AgAlAu4Mg2 in R-3m, #166 by r²SCAN → lattice parameter along the a axis 4.573 Å, lattice parameter c 22.57 Å
NbRu2Ti in P4/mmm, #123, tantalum replacing niobium, 1 in 8 by r²SCAN → lattice parameter along the a axis 3.068 Å, lattice parameter c 12.82 Å, relative variation of the volume per atom 0.137 %
CuLa2Pt4Si3 in C222, #21, arsenic replacing silicon (5-fold site), 1 in 9 by r²SCAN → lattice parameter along the a axis 6.041 Å, lattice constant b 6.154 Å, lattice parameter c 9.915 Å, mean dopant–neighbour distance over the 5 closest atoms 2.629 Å, relative variation of the volume per atom 0.752 %
Ca2LaNbO6 in Pc, #7, chlorine replacing oxygen (site 6 of 6), 1 in 24 by HSE06 → lattice parameter along the a axis 5.692 Å, lattice constant b 5.990 Å, lattice parameter c 9.944 Å, average nearest-neighbor distance at the doped site 2.582 Å, relative variation of the volume per atom 3.042 %
GaHf4Pd in P4/mcc, #124, gold replacing palladium, 1 in 4 by r²SCAN → lattice parameter along the a axis 6.663 Å, lattice parameter c 5.324 Å, mean dopant–neighbour distance over the 10 closest atoms 2.828 Å, relative variation of the volume per atom 0.634 %
Hf5Ti5Ge6 in Amm2 by r²SCAN → lattice parameter along the a axis 5.313 Å, lattice constant b 13.36 Å, lattice parameter c 7.817 Å
C40 CrSi2 in P6222, Sn substituting for Cr, 1 in 9 by r²SCAN → lattice parameter along the a axis 4.460 Å, lattice parameter c 6.391 Å, mean dopant–neighbour distance over the 10 closest atoms 2.668 Å, relative variation of the volume per atom 6.048 %
AgAl3As2Se2 in P-4m2, #115, germanium replacing arsenic, 1 in 8 by r²SCAN → lattice parameter along the a axis 3.982 Å, lattice parameter c 12.03 Å, mean dopant–neighbour distance over the 4 closest atoms 2.446 Å, relative variation of the volume per atom 0.181 %
trirutile Fe2O6Te, nitrogen replacing oxygen (site 2 of 2), 4.17% N by r²SCAN → lattice parameter along the a axis 4.630 Å, lattice parameter c 9.068 Å, mean dopant–neighbour distance over the 3 closest atoms 1.941 Å, relative variation of the volume per atom -0.146 %
Y2GaSnGe in P21/m by r²SCAN → lattice parameter along the a axis 4.239 Å, lattice constant b 8.659 Å, lattice parameter c 6.329 Å
BaGaO8P2 in P-3, #147, carbon replacing phosphorus, 1 in 6 by r²SCAN → lattice parameter along the a axis 4.908 Å, lattice parameter c 7.507 Å, mean dopant–neighbour distance over the 4 closest atoms 1.364 Å, relative variation of the volume per atom -1.510 %
Ni3Sn-type InTi3, arsenic replacing indium, 16.7% As by r²SCAN → lattice parameter along the a axis 5.854 Å, lattice parameter c 4.745 Å, mean dopant–neighbour distance over the 12 closest atoms 2.861 Å, relative variation of the volume per atom -2.253 %
O6Pb2TiZr in R3m, #160, antimony replacing lead (site 2 of 2), 1 in 8 by r²SCAN → lattice parameter along the a axis 5.739 Å, lattice parameter c 14.32 Å, mean dopant–neighbour distance over the 3 closest atoms 2.046 Å, relative variation of the volume per atom 0.713 %
L12 Pd3Ti, sodium replacing titanium, 1 in 8 by r²SCAN → lattice parameter along the a axis 3.902 Å, mean dopant–neighbour distance over the 12 closest atoms 2.821 Å, relative variation of the volume per atom 0.684 %
AlB2-type B2Cr, antimony replacing chromium, 1 in 8 by r²SCAN → lattice parameter along the a axis 3.002 Å, lattice parameter c 3.255 Å, mean dopant–neighbour distance over the 12 closest atoms 2.485 Å, relative variation of the volume per atom 8.188 %
BaGa3Pt in I4mm, #107 by r²SCAN → lattice parameter along the a axis 4.512 Å, lattice parameter c 10.71 Å